First-principles data

[MEAM (force field)] SiC (R-3m), (11-20) facet, 6.1 Å slab: surface energy σ = 3.39 J m⁻²; vs measured: SiC (hexagonal, P63mc): mean surface energy 3 J/m²
[EAM (force field)] FeCo (R-3m), (11-20) facet, 7.6 Å slab: surface energy σ = 2.01 J m⁻²
[CHGNet 0.3.0 (machine-learned potential)] Al2CoIr (P4/mmm), (110) facet, 4.1 Å slab: surface energy σ = 1.21 J m⁻²
[PBEsol] CSi7 (Cm), (010) facet, 9.1 Å slab: surface energy σ = 1.26 J m⁻²
[LDA] bcc Nb, (001) facet, 14.7 Å slab: surface energy σ = 2.74 J m⁻²; vs measured: Nb (Im-3m): mean surface energy 2.1 J/m² (high temperature, printed temperature unit doubtful)
[r2SCAN] monoclinic Ag2CO3, (001) facet, 9.8 Å slab: surface energy σ = 0.46 J m⁻²
[PET-MAD-S 1.6 (machine-learned potential)] ZnBeO2 (I-42d), (110) facet, 9.0 Å slab: surface energy σ = 1.28 J m⁻²
[PBE] zinc-blende ZnSe (F-43m), (110) surface, 8.1 Å film: surface energy σ = 0.30 J m⁻²; vs measured: surface energy 0.6 J/m² ((110) face, fracture energy, fracture experiments)
[PBEsol] MnP-type PtGe (Pnma), (001) facet, 9.3 Å slab (remark: doubtful: it includes the strain energy of another functional's geometry): surface energy σ = 1.39 J m⁻²
[PBE] Ta2Si (I4/mcm), (101) surface, 3.9 Å film: surface energy σ = 2.43 J m⁻²
[PET-OMat-S (machine-learned potential)] L12 Ir3Zr, (111) facet, 6.9 Å slab: surface energy σ = 2.19 J m⁻²
[PBEsol] AlRe2Y2Sb (Amm2), (010) facet, 6.3 Å slab: surface energy σ = 1.88 J m⁻²
[r2SCAN] GaInNSb (R3m), (11-20) facet, 3.9 Å slab: surface energy σ = 0.28 J m⁻²
[EAM (force field)] Pd3Pt2 (Immm), (001) facet, 7.0 Å slab: surface energy σ = 1.75 J m⁻²
[PBEsol] NiAs-type NiTe (P63/mmc), (10-10) surface, 10.3 Å film: surface energy σ = 0.64 J m⁻²
[PBE] Ba2PtH6 (Cmce), (110) surface, 8.2 Å film (remark: doubtful: it includes the strain energy of another functional's geometry): surface energy σ = 0.47 J m⁻²
[PBEsol] NiIrGe (P4/nmm), (001) surface, 6.1 Å film: surface energy σ = 1.73 J m⁻²
[r2SCAN] TaIrSi (Pnma), (010) surface, 3.8 Å film (remark: doubtful: it includes the strain energy of another functional's geometry): surface energy σ = 2.68 J m⁻²
[PBEsol] NbSiC2 (P6_3mc), (10-10) facet, 11.1 Å slab: surface energy σ = 1.65 J m⁻²
[EAM (force field)] Cu2Ni2Co (I4/mmm), (110) facet, 3.5 Å slab: surface energy σ = 1.81 J m⁻²
[PBE+D3(BJ)] Cd3MgO4 (Amm2), (010) facet, 13.0 Å slab (remark: doubtful: it includes the strain energy of another functional's geometry): surface energy σ = 1.01 J m⁻²
[PBEsol] AlAgTe2 (P3m1), (11-20) facet, 6.6 Å slab: surface energy σ = 0.18 J m⁻²
[PET-OMat-S (machine-learned potential)] Co4Fe (C2/m), (100) facet, 10.7 Å slab: surface energy σ = 2.53 J m⁻²
[PBE+D3(BJ)] 3R-InCuO2, (10-10) facet, 4.8 Å slab (remark: doubtful: it includes the strain energy of another functional's geometry): surface energy σ = 1.55 J m⁻²